Calculated properties

Q: What does r2SCAN+U+rVV10 give for Br3CuRb (I4/mmm)?
A: The sunlight absorbed by an opaque piece is 68 %, the daylight through a 10 nm film is 80 %, the width of hyperbolic range is 0.20 eV and the mean interband ε2 from 800 to 2500 nm is 12.

Task: estimate the DFT-HSE06 result for BaCCoF2O3 (P6_3).
Answer: sizes of the largest moments within atomic spheres (Co) 2.58 μB

Task: estimate the DFT-r2SCAN result for CuGe2Hf (P4/nmm).
Answer: elastic constant (C11) 221 GPa, elastic constant (C12) 91.8 GPa, elastic constant (C13) 93.1 GPa, elastic constant (C33) 187 GPa, elastic constant (C44) 92.7 GPa and elastic constant (C66) 95.8 GPa

Q: What does DFT-r2SCAN give for O6PbRa2Te (Fm-3m)?
A: The mean electron effective mass is 0.38 electron masses.

Task: estimate the DFT-r2SCAN result for potassium hexafluorobismuthate(V) (P4_2/mcm).
Answer: mean Bader basin volume (K) 20.4 Å³, mean Bader basin volume (Bi) 11.6 Å³ and mean Bader basin volume (F) 17.5 Å³

Q: What does DFT-HSE06 give for Ba2Fe2NP2 (C2/m)?
A: The computed band gap is 1.15 eV.

Task: estimate the DFT-r2SCAN result for AsBeLiO4 (I-4).
Answer: distance to the next valence band 0.12 eV

Task: estimate the DFT-r2SCAN result for Ca2SrZn9 (R-3m) (remark: metallic, and in good metals electrons carry most of the heat).
Answer: bulk over shear modulus 1.65, longitudinal sound speed 4.39 km/s, transverse sound speed 2.54 km/s, mean sound speed 2.82 km/s, Debye temperature 315 K and minimum lattice thermal conductivity 0.74 W/(m K)

Q: What does DFT-HSE06 give for FeS6V3 (R-3)?
A: The computed least direct gap is 0.11 eV.

Task: estimate the DFT-r2SCAN result for BaLaAu2Zn2 (P-3m1).
Answer: states at Fermi level with spin-orbit coupling 0.53 per eV per atom

Q: What does DFT-r2SCAN give for Sr2AcBiO6 (P21/c)?
A: The electrons per atom (filled shells, Ac 5f) is 0.5, the band centre from the valence band top (filled shells, Ac 5f) is -1.41 eV, the electrons per atom (filled shells, O 2p) is 5.0 and the band centre from the valence band top (filled shells, O 2p) is -1.44 eV.

Q: What does DFT-r2SCAN give for AsB2InNb4 (P-6m2)?
A: The colour CIELAB (L*) is 75, the colour CIELAB (a*) is -1, the colour CIELAB (b*) is -1 and the colour CIELAB (C*) is 1.